Simulation summary

* low-density amorphous InGaZnO4 (5.53 g/cm³), In atom (bonded to 5 O at 2.07 to 2.21 Å), defect-free, melt-quenched sample 3: HSE06 on r²SCAN geometries (remark: such values missed their lab check, which had only other elements; a learned potential made the glass) ¹¹⁵In NQCC (C_Q) 326 MHz
* amorphous indium gallium zinc oxide with an atomic ratio of In:Ga:Zn = 2:2:1, In atom (bonded to 6 O at 2.10 to 2.29 Å), defect-free, melt-quenched sample 3: LAK on r²SCAN geometries (remark: such values missed their lab check, which had only other elements; a learned potential made the glass; the sign means little, as η is near 1) ¹¹⁵In NQCC (C_Q) 147 MHz